Calculated properties

LC-ωPBE-D3(BJ)/SMD//B3LYP-D4 with no outer waters and a literature proton hydration energy gives H⁺ release from [Bi(NO3)(H2O)7]²⁺ yielding [Bi(NO3)(OH)(H2O)5]⁺ + H2O in water (ligand, in any protonation state: nitrate) (remark: the same calculation in ωB97M-V/SMD missed its lab check; the method's mean absolute error on like measurements is 4.1 log units) an ionisation constant pKa at 25 °C of 0.1.
LC-ωPBE-D3(BJ)/SMD//B3LYP-D4 with no outer waters and a literature proton hydration energy gives the aqueous equilibrium [Co(C6H5O7)(H2O)3] ⇌ [Co(C6H4O7)(H2O)3]⁻ + H⁺ (ligand, in any protonation state: citrate) (remark: the same calculation in ωB97M-V/SMD missed its lab check; the method's mean absolute error on like measurements is 4.1 log units) an ionisation constant pKa at 25 °C of 8.5.
r²SCAN-D4/SMD//B3LYP-D4 with 12 explicit outer waters gives the aqueous equilibrium [Y(H2PO4)(H2O)7]²⁺ ⇌ [Y(HPO4)(H2O)7]⁺ + H⁺ (ligand, in any protonation state: phosphate) (remark: the same calculation in ωB97M-V/SMD missed its lab check; the method's mean absolute error on like measurements is 2.6 log units) an ionisation constant pKa at 25 °C of -1.8.
r²SCAN-D4/SMD//B3LYP-D4 with 12 explicit outer waters predicts that the dissociation of [Cd(CH2N5)(H2O)5]⁺ into [Cd(CH2N5)(OH)(H2O)4] and H⁺ in aqueous solution (ligand, in any protonation state: 5-aminotetrazolate) (remark: the same calculation in ωB97M-V/SMD missed its lab check; the method's mean absolute error on like measurements is 2.6 log units) has an ionisation constant pKa at 25 °C of 6.2.
ωB97M-V/C-PCM//B3LYP-D4 with no outer waters and a literature proton hydration energy gives the dissociation of [Au(C2O4)(H2O)2]⁺ into [Au(C2O4)(OH)(H2O)] and H⁺ in aqueous solution (ligand, in any protonation state: oxalate) (remark: the same calculation in ωB97M-V/SMD missed its lab check) an ionisation constant pKa at 25 °C of -15.0.
PBE0-D3(BJ)/SMD//B3LYP-D4 with no outer waters and a literature proton hydration energy gives the aqueous equilibrium [Ca(C3H2O4)(H2O)7] ⇌ [Ca(C3H2O4)(OH)(H2O)5]⁻ + H2O + H⁺ (ligand, in any protonation state: malonate) (remark: the same calculation in ωB97M-V/SMD missed its lab check; the method's mean absolute error on like measurements is 4.1 log units) an ionisation constant pKa at 25 °C of 17.1.
ωB97M-V/SMD//B3LYP-D4 with no outer waters and a literature proton hydration energy gives the dissociation of aqueous [Ge(C2O4)2(H2O)2] into H⁺ and [Ge(C2O4)2(OH)(H2O)]⁻ (ligand, in any protonation state: oxalate) (remark: this method missed its lab check; the method's mean absolute error on like measurements is 4.1 log units) an ionisation constant pKa at 25 °C of -10.3 and a standard Gibbs energy of reaction (ΔrG°) at 25 °C of -58.6 kJ mol⁻¹.
PBE0-D3(BJ)/SMD//B3LYP-D4 with no outer waters and a literature proton hydration energy gives the dissociation of [Pb(C2H7O7P2)(H2O)4]⁺ into [Pb(C2H6O7P2)(H2O)3], H2O and H⁺ in water (ligand, in any protonation state: 1-hydroxyethane-1,1-diphosphonate) (remark: the same calculation in ωB97M-V/SMD missed its lab check; the method's mean absolute error on like measurements is 4.1 log units) an ionisation constant pKa at 25 °C of -1.9.
ωB97M-V/SMD//B3LYP-D4 with 12 explicit outer waters predicts that the aqueous equilibrium [Ni(C10H12N2O8)(H2O)]²⁻ ⇌ [Ni(C10H12N2O8)(OH)]³⁻ + H⁺ (ligand, in any protonation state: ethylenediaminetetraacetate) (remark: this method missed its lab check; the method's mean absolute error on like measurements is 1.6 log units; a species may have a lower form) has an ionisation constant pKa at 25 °C of 12.9 and a standard Gibbs energy of reaction (ΔrG°) at 25 °C of 73.5 kJ mol⁻¹.
LC-ωPBE-D3(BJ)/SMD//B3LYP-D4 with no outer waters and a literature proton hydration energy predicts that H⁺ release from [Mn(C2H8N2)(H2O)4]²⁺ yielding [Mn(C2H8N2)(OH)(H2O)2]⁺ + H2O in water (ligand, in any protonation state: ethylenediamine) (remark: the same calculation in ωB97M-V/SMD missed its lab check; the method's mean absolute error on like measurements is 4.1 log units) has an ionisation constant pKa at 25 °C of 12.1.
ωB97M-V/C-PCM//B3LYP-D4 with no outer waters and a literature proton hydration energy predicts that the dissociation of [Sr(C2H3O2)(H2O)8]⁺ into [Sr(C2H3O2)(OH)(H2O)6], H2O and H⁺ in water (ligand, in any protonation state: acetate) (remark: the same calculation in ωB97M-V/SMD missed its lab check) has an ionisation constant pKa at 25 °C of 15.5.
DLPNO-CCSD(T)/CBS//B3LYP-D4 plus ωB97M-V/SMD solvation with no outer waters and a literature proton hydration energy gives H⁺ release from [Hf(HPO4)(H2O)6]²⁺ yielding [Hf(HPO4)(OH)(H2O)4]⁺ + H2O in water (ligand, in any protonation state: phosphate) (remark: the same calculation in ωB97M-V/SMD missed its lab check; the method's mean absolute error on like measurements is 4.4 log units) an ionisation constant pKa at 25 °C of -4.9.